We ran r2SCAN+D4 on Li4SeBr2 [No. 160] and found that its minimum optical vibrational frequency is 29 1/cm, its top of the phonon spectrum at Γ with the LO–TO correction applied is 415 1/cm, its summed width of the hyperbolic frequency windows is 177 1/cm and its wavenumber of the lowest infrared-active vibration is 29 1/cm.

We ran r2SCAN+rVV10 on rhombohedral cesium germanium tribromide [No. 160] and found that its volume is 34.9 Å3/atom.

When InOI [Pmmn] is calculated with r²SCAN, the hole effective mass in the heaviest direction is 44.29 m_e, the separation ΔE between the top valence band and the next lower band at the hole band edge is 0.17 eV, the minimum energy separation to the next conduction band for states near the CBM is 2.09 eV, the minimum splitting between the top two valence bands near the VBM is 0.00 eV and the average in-plane hole effective mass (r2SCAN) is 0.67 m_e.

When Nb2ZrON4 [No. 63] is calculated with r²SCAN, the volume is 13.5 Å3/atom.

When Rb4InP2I [R-3m] is calculated with r2SCAN+rVV10, the volume is 40.9 Å3/atom.

We ran r²SCAN on GaTlMg2 [No. 225] and found that its crystallographic density Dx is 6.28 g cm⁻³, its E_hull (compound itself excluded from the hull) is 76 meV per atom, its E_coh is 2.13 eV/atom and its Fermi-level density of states is 0.32 per eV per atom.

We ran HSE on W2LiNaN2F8 [No. 81] and found that its calculated smallest valence-to-conduction band separation at the same k-point is 4.11 eV.

When YAgO2 [P63/mmc] is calculated with a calculation of effective masses (r2SCAN on HSE06's structure, without spin-orbit coupling), the average hole effective mass is 1.66 m_e, the electron density-of-states effective mass is 0.35 m_e, the m*e along the lightest axis is 0.35 m_e, the electron effective mass in the heaviest direction is 0.36 m_e, the energy separation to the next conduction band at the CBM is 1.63 eV and the hole density-of-states effective mass is 2.79 m_e.